Calculated properties

Compound  System  Functional  Remark  Surface stress along the cell's 5.12 Å edge (positive if tensile) [N/m]  Surface stress perpendicular to the cell's 5.12 Å edge (positive if tensile) [N/m]  Magnitude of the shear surface stress along the cell's 5.12 Å edge [N/m]
unsupported (110) nanosheet comprising 6 cationic layers of t-HfO₂ (P42/nmc)  indexed using lattice parameters 3.6, 3.6 and 5.2 Å, applied biaxial strain of +1.5%, nothing adsorbed, symmetry-restricted geometry  r2SCAN+rVV10  not checked against measurements; keeps its phase only while its symmetry is held  3.87  6.77  0.02
a free-standing (11-20) film of 6 cation layers cut from α (corundum, R-3c) Al2O3  indexed on a 4.8 × 4.8 × 13.0 Å cell, with 4 H2O taken up on each face per 36 Å² cell  r2SCAN+rVV10  not checked against measurements  -3.29  -0.49  0.84
isolated slab of 5 cation layers cleaved from bulk brookite TiO₂ parallel to (010)  hkl relative to a 9.2 Å × 5.4 Å × 5.1 Å cell, unpassivated  r2SCAN+rVV10  not checked against measurements  0.75  -2.17  0.00